BLYP gives Ca2AuPd (#123) a bulk modulus of 53 GPa.

rigid-ion Morse (force field) predicts that LiFeTi2O6 (#146) (remark: not the ground state) has a bulk modulus of 172 GPa.

PBEsol predicts that Sc3Ni2Cd (#123) has a bulk modulus of 97 GPa.

PBEsol predicts that RbIrTe2 (P63/mmc) has a bulk modulus of 48 GPa.

PBEsol gives Ba3Ga2WO9 (P-3m1) a bulk modulus of 149 GPa.

HSE06 predicts that MgAg2Zn3 (#191) has a bulk modulus of 74 GPa.

PBEsol gives Zn3Cd2In2S8 (F222) a bulk modulus of 53 GPa.

SevenNet-l3i5 (machine-learned potential) predicts that KLiZnTe2 (#156) has a bulk modulus of 23 GPa.

HSE06 gives TiMoN (#129) a bulk modulus of 276 GPa.

HSE06 predicts that K2AlH5 (P4/mmm) has a bulk modulus of 21 GPa.

PBEsol gives HfZrSn (#107) a bulk modulus of 117 GPa.

PET-MAD-S 1.6 (machine-learned potential) gives HfZr3N4 (#47) a bulk modulus of 211 GPa.

PET-OMat-S (machine-learned potential) predicts that W2V4C5Si (#156) has a bulk modulus of 282 GPa.

HSE06 predicts that SrTiPt2Al (#119) has a bulk modulus of 103 GPa.

MACE-MPA-0 (machine-learned potential) predicts that Zr2Ti2CoIrSi4 (C222) has a bulk modulus of 161 GPa.

Stillinger-Weber (force field) gives Hg4SSe3 (#8) a bulk modulus of 55 GPa.

PET-OMat-S (machine-learned potential) predicts that Sc3RuAg2 (#123) has a bulk modulus of 92 GPa.

PET-OMAD-S (machine-learned potential) gives LiIrTe2 (#164) a bulk modulus of 51 GPa.

PBEsol gives Zn2SbBr (I-42d) a bulk modulus of 35 GPa.

SevenNet-l3i5 (machine-learned potential) predicts that Ru2Pd4NiPtGe4 (#121) has a bulk modulus of 162 GPa.

MACE-MPA-0 (machine-learned potential) predicts that Hf2TiNi (#99) has a bulk modulus of 117 GPa.

PBEsol predicts that Ca3Mn2O5 (#71) has a bulk modulus of 126 GPa.

PBEsol predicts that Ca2PtNi3 (#166) has a bulk modulus of 118 GPa.

PBEsol gives CaAgGa2Si (#44) a bulk modulus of 73 GPa.